BN (P6_3mc), Holt IDB on the (10-10) plane, repeated every 31 Å
functional: TASK on r2SCAN geometries
remark: not checked against measurements
theoretical bandgap narrowing: 2.124 eV
valence band edge shift with respect to the perfect crystal: 1.411 eV
CBM shift relative to the perfect crystal: -0.713 eV

W(110) (clean surface), reaction CF3C2H4SH → C3H4F3S* + H* (by C-H scission), 1.13 nm² cell, gas at 10 Pa
functional: transition-state theory on r2SCAN+rVV10
remark: this method missed its lab check on sticking probabilities; with estimated vibrations
log₁₀ of the Arrhenius prefactor for the surface reaction starting from the adsorbed state, in s⁻¹, at 250 °C: 13.2
lg(k/s⁻¹) for the reaction starting from the adsorbed state, 250 °C: 7.5

reaction in which HF2⁻, accompanied by NH4⁺, splits the Si–N bond of the silicon nitride model fragment SiF3-NHSiH3 in an aqueous medium, 3 further explicit waters, etchant at 1 mol/L, its parts already together, associative path
functional: r2SCAN-D4/SMD//B3LYP-D4
remark: this method missed its lab check
G_rel of the product complex (25 °C, reference: infinitely separated reactants): -80.2 kJ mol⁻¹

diamond cubic Si (Fd-3m), Y interstitial (Y(i)), in its lowest form at each charge
functional: hybrid DFT (HSE06)
remark: the spin is unsure
donor level (0/+1) above Ev: 0.93 eV
rate of change with pressure of ET − EV for the (+1/0) level: -17 meV/GPa
pressure dependence of the (+1/0) level depth below EC, d(EC − ET)/dP: -1 meV/GPa

amorphous InGaZnO4 of low density (5.53 g/cm³), Zn atom (bonded to 4 O at 1.92 to 2.04 Å), defect-free, quenched sample 2
functional: DFT (r2SCAN)
remark: such values missed their lab check; a learned potential made the glass
C_Q (e²qQ/h) of ⁶⁷Zn: 17.5 MHz
quadrupolar asymmetry: 0.73

wurtzite-type ZnO with lithium substituted on 25% and indium on 25% of the cation sites, stress-free, one quasi-random Zn24Li12In12O48 cell, single domain
functional: DFT-PBEsol
remark: the same calculation in r2SCAN+rVV10 missed its lab check; the gap is narrow, which makes responses unsure
piezoelectric strain coefficient d33: 39.0 pm/V
piezoelectric strain coefficient d31: -15.9 pm/V
piezoelectric strain coefficient d15: -15.6 pm/V
d33,f piezo coefficient of a clamped thin film (c-axis direction): 16.77 pm/V

SiF4 adsorbed on 4H-SiC(0001), with one H on each top Si atom, coverage 1.02 per nm², intact
functional: rev-vdW-DF2//r2SCAN+rVV10
remark: not checked against measurements
ΔE_ads (negative means binding): -0.15 eV

one additional N atom incorporated in an amorphous Ta2N matrix, in one cell, at the most stable site, with nearby atoms Ta 2.14, Ta 2.14, Ta 2.15, Ta 2.19, Ta 2.20, Ta 2.48 Å away, without zero-point energy
functional: RPBE on rescaled r2SCAN geometries
remark: not checked against measurements; a learned potential made the glass
incorporation energy per atom at the most stable site (N2 gas reference): -1.64 eV

β-Si3N4(0001) covered with NH2 (6.0 nm⁻²) and NH (6.0 nm⁻²), band of the C-H stretch of CH3 bonded to N (the 2nd highest in wavenumber of 3 such; 3 modes per cell) at the reacting site after the step N-H* + SiMe2(NMe2)2 → N-SiMe(NMe2)2* + CH4, 1.5 nm² cell
functional: DFT-PBEsol
remark: such values missed their lab check in r2SCAN+rVV10; the product may have lower forms
harmonic vibrational frequency (intensity-weighted average): 2898 cm-1

ZrO2 with the monoclinic P21/c structure, Er acceptors on 6.25% of the cation sublattice, O-site vacancies (1.56%) providing charge compensation, clamped to the polar phase's (001) plane at -2% biaxial strain, in its own lowest orientation, one quasi-random Zr30Er2O63 cell
functional: r2SCAN+rVV10
mass density: 6.158 g/cm^3
effective polar optical phonon frequency: 365 cm-1

beta-Ga2O3 (C2/m), As substituting for Ga (As(Ga)), octahedral Ga site, charge +2, no free-carrier scattering, averaged over directions
functional: PBEsol (partly with r2SCAN force constants) + T-matrix and Boltzmann transport
remark: the same calculation in r2SCAN missed its lab check on dopants that give free carriers; the defect's scattering is probably a little low
defect concentration nd that lowers κL by 10% at room temperature: 1.4e+20 cm⁻³

CuAl2 (I4/mcm), Re substituting for Cu (Re(Cu))
functional: RPBE
remark: not checked against measurements
E_f − E_f,min for Re sites, Cu-rich limit bounded by zero native defect formation energy: 0.00 eV
E_f − E_f,min for Re sites, Al-rich limit bounded by zero native defect formation energy: 0.00 eV
formation energy above that of the most favorable Re site, for chemical potentials at the middle of their allowed range: 0.00 eV